Calculated properties

[vdW-DF-C09] rhombohedral Ni₂PdGe₄ [No. 166], +3% (0001) biaxial strain: computed energy band gap = 0.00 eV
[r²SCAN] orthorhombic AuNa₄Br₃ [No. 65]: average electron effective mass = 0.35 m_e
[GGA-PBEsol] monoclinic Al₆WTaTi₄ [No. 12]: near-Fermi-level density of states (DOS, window half-width ≈ 0.4 eV) = 0.680 states/eV per atom, Hill shear modulus = 64.11 GPa, Young's modulus (Voigt–Reuss–Hill average) = 166.7 GPa, highest zone-center phonon frequency of the computed cell = 342.3 1/cm, mixing enthalpy with respect to Cmmm Ti₂TaAl₃ and Cmmm Ti₂WAl₃ = 8.002 meV per atom, polycrystalline Poisson's ratio ν (Hill average) = 0.300
[evGW@r²SCAN] tetragonal TaKAs₂ [No. 122], +0.8% (001) biaxial strain: computed energy band gap = 1.19 eV
[HSE] orthorhombic BaS₂ [No. 71], +1.2% (010) biaxial strain: lattice parameter a = 5.455 Å, unit-cell parameter b = 5.564 Å, c-axis lattice parameter = 6.118 Å, theoretical density = 3.603 g/cm^3, average nearest-neighbor distance = 2.471 Å, shortest S–X distance (X in the first shell) = 2.090 Å; vs observed: unstrained BaS2 (YbS2 type, C2/c): density = 3.84 g/cm³ (single crystal, X-ray density, X-ray diffraction)
[MACE-MPA-0 (machine-learned potential)] monoclinic Al₄Ga₄P₃As₅ [No. 8]: mean atomic volume = 22.4 Å³ per atom
[r²SCAN] orthorhombic Ni₉Fe₂V [No. 71] (remark: doubtful): near-Fermi-level density of states (DOS, window half-width ≈ 0.4 eV) = 0.826 states/eV per atom, spin polarization P close to the Fermi level = -48.03 %, highest zone-center phonon frequency of the computed cell = 281.8 1/cm, maximum spin magnetic moment on a single atom = 3.179 μ_B, mixing enthalpy with respect to I4/mmm VNi₃ and I4/mmm FeNi₃ = 22.71 meV per atom
[MS2] BeCuF4 [P21/c] (remark: doubtful: it includes the strain energy of another functional's geometry): E_f = -2.26 eV/atom